Computed values

crystal  symmetry  case  functional  remark  result
Ta₂Nb₂VC₅  R3m  under biaxial strain of -0.75% in the (0001) plane  MACE-MPA-0 (machine-learned potential)  -  strain-induced change in total energy 2.286 meV atom⁻¹; mean biaxial stress (tension positive) -4.512 GPa
CdI2-type silicon(IV) sulfide  -  applied [0001]–[11̄00] shear of +2.25%  r²SCAN+D3(BJ)  -  strain-induced change in total energy 0.275 meV atom⁻¹; shear stress 0.207 GPa
ScCr₂Ge₂  I4/mmm  under biaxial strain of -0.5% in the (001) plane  PET-OMat-S (machine-learned potential)  -  strain-induced change in total energy 0.516 meV atom⁻¹; mean biaxial stress (tension positive) -1.023 GPa
HgCdSTe  R3m  under biaxial strain of -1% in the (0001) plane  DFT (PBEsol)  -  strain-induced change in total energy 1.606 meV atom⁻¹; mean biaxial stress (tension positive) -0.803 GPa
Pd3ZnO6  Cmmm  -1% uniaxial strain along [010]  PET-OMAD-S (machine-learned potential)  -  strain-induced change in total energy 0.802 meV atom⁻¹; stress along the uniaxial loading direction (positive for tension) -2.399 GPa
MnFe3Si4  R3  -0.8% biaxial strain in the (0001) plane  DFT (PBEsol)  doubtful  strain-induced change in total energy 2.362 meV atom⁻¹
Ta₂Cr  I4/mmm  [110] axis strained uniaxially by +0.5%  MACE-MPA-0 (machine-learned potential)  -  strain-induced change in total energy 0.248 meV atom⁻¹; stress along the uniaxial loading direction (positive for tension) 0.994 GPa
Zr₃NiO  Cmcm  biaxially strained by +2.25% in the (010) plane, cell otherwise fixed  DFT (PBEsol)  -  strain-induced change in total energy 17.88 meV atom⁻¹; mean biaxial stress (tension positive) 7.908 GPa
Al₂B₆N₅P₃  P3m1  uniaxial strain ∥ [11̄00]: +2%, transverse dimensions constant  SevenNet-0 (machine-learned potential)  -  strain-induced change in total energy -2.853 meV atom⁻¹; stress along the uniaxial loading direction (positive for tension) -5.034 GPa
LaZnGeI  R3̄m  biaxially strained by +3.6% in the (0001) plane, cell otherwise fixed  PET-OMat-S+D3(BJ) (machine-learned potential)  -  strain-induced change in total energy 21.74 meV atom⁻¹; mean biaxial stress (tension positive) 3.131 GPa
Na₃AuTe₂  I4₁32  [111] axis strained uniaxially by +3.6%  DFT (PBEsol)  -  strain-induced change in total energy 2.294 meV atom⁻¹; stress along the uniaxial loading direction (positive for tension) 0.749 GPa
Ag₃CuRu₂  Amm2  biaxially strained by +1.5% in the (001) plane, cell otherwise fixed  CHGNet 0.3.0 (machine-learned potential)  -  strain-induced change in total energy 7.406 meV atom⁻¹; mean biaxial stress (tension positive) 4.702 GPa
bixbyite indium sesquioxide  -  under biaxial strain of +1.5% in the (111) plane  SevenNet-l3i5 (machine-learned potential)  -  strain-induced change in total energy 4.062 meV atom⁻¹; mean biaxial stress (tension positive) 3.122 GPa
InSbSSe₂  P3m1  [112̄0] axis strained uniaxially by +0.5%  DFT (LDA)  -  strain-induced change in total energy 0.094 meV atom⁻¹; stress along the uniaxial loading direction (positive for tension) 0.356 GPa; reciprocal of the direction-averaged inverse hole effective mass 0.469 m0
In₃GaPAs₃  Cm  under biaxial strain of +1% in the (001) plane  BEEF-vdW  -  strain-induced change in total energy 1.430 meV atom⁻¹; mean biaxial stress (tension positive) 0.854 GPa
AGS  P3m1  [112̄0] axis strained uniaxially by +1.5%  SCAN+rVV10  -  strain-induced change in total energy 0.684 meV atom⁻¹; stress along the uniaxial loading direction (positive for tension) 1.063 GPa
ZrSe3  P21/m  +2.25% shear strain between [010] and [100]  rev-vdW-DF2  -  strain-induced change in total energy 0.897 meV atom⁻¹; shear stress 0.526 GPa
SiP₂O₆F₂  P3̄  under biaxial strain of -0.75% in the (0001) plane  rev-vdW-DF2  -  strain-induced change in total energy 0.694 meV atom⁻¹; mean biaxial stress (tension positive) -1.016 GPa
ordered PbS₀.₂Se₀.₈  C2/m  under biaxial strain of +1% in the (001) plane  GFN1-xTB (tight binding)  -  strain-induced change in total energy 2.148 meV atom⁻¹; mean biaxial stress (tension positive) 1.380 GPa
SiH4  I-43m  -0.8% biaxial strain in the (111) plane  MACE-MPA-0+D3(BJ) (machine-learned potential)  -  strain-induced change in total energy 0.059 meV atom⁻¹; mean biaxial stress (tension positive) -0.098 GPa
Hf3Ni3Ge2Si  P-62m  +1.2% biaxial strain in the (10-10) plane  SevenNet-0 (machine-learned potential)  -  strain-induced change in total energy 2.405 meV atom⁻¹; mean biaxial stress (tension positive) 2.148 GPa
Li₄SiGeS₆  Cm  under biaxial strain of -1.5% in the (001) plane  vdW-DF-cx  -  strain-induced change in total energy 1.891 meV atom⁻¹; mean biaxial stress (tension positive) -1.024 GPa
cubic perovskite strontium ferrate(IV)  Pm3̄m  biaxially strained by +2% in the (111) plane, cell otherwise fixed  DFT (r2SCAN)  doubtful  strain-induced change in total energy 10.33 meV atom⁻¹
CoPt₃GeSi₃  Pm  biaxially strained by -2.4% in the (010) plane, cell otherwise fixed  DFT (r2SCAN)  doubtful  strain-induced change in total energy 23.87 meV atom⁻¹
V₃Mn₄Si  R3̄m  uniaxial strain ∥ [11̄00]: +2%, transverse dimensions constant  PET-OMat-S (machine-learned potential)  -  strain-induced change in total energy 4.924 meV atom⁻¹; stress along the uniaxial loading direction (positive for tension) 6.651 GPa
palladium diselenide  P2₁/c  under biaxial strain of -2% in the (010) plane  optB88-vdW  -  strain-induced change in total energy 6.153 meV atom⁻¹; mean biaxial stress (tension positive) -2.214 GPa
Al₂TaNbO₈  Cm  biaxially strained by -3% in the (100) plane, cell otherwise fixed  SevenNet-0+D3(BJ) (machine-learned potential)  -  strain-induced change in total energy 30.95 meV atom⁻¹; mean biaxial stress (tension positive) -14.73 GPa
Lu₃CuO₆  P1̄  [010] axis strained uniaxially by +3%  MACE-MPA-0 (machine-learned potential)  -  strain-induced change in total energy 9.125 meV atom⁻¹; stress along the uniaxial loading direction (positive for tension) 7.936 GPa
ordered Ge₂.₅Si₁.₅C₃  Cm  under biaxial strain of +2% in the (001) plane  PET-OMat-S (machine-learned potential)  -  strain-induced change in total energy 9.105 meV atom⁻¹; mean biaxial stress (tension positive) 5.446 GPa
HfZr₂S₃Se₃  R3  uniaxial strain ∥ [112̄0]: -1.5%, transverse dimensions constant  PET-MAD-S 1.6+D3(BJ) (machine-learned potential)  -  strain-induced change in total energy 2.127 meV atom⁻¹; stress along the uniaxial loading direction (positive for tension) -1.955 GPa
PbGe₃C₂  P3m1  under biaxial strain of -2.25% in the (112̄0) plane  CHGNet 0.3.0 (machine-learned potential)  doubtful: it relaxed to a cell whose proportions differ from the given one's by over 8%  strain-induced change in total energy 4.977 meV atom⁻¹; mean biaxial stress (tension positive) -1.832 GPa
Sn₃Mg₂Se₂Te₃  Immm  under biaxial strain of -1.5% in the (001) plane  PET-MAD-S 1.6 (machine-learned potential)  -  strain-induced change in total energy 3.563 meV atom⁻¹; mean biaxial stress (tension positive) -1.394 GPa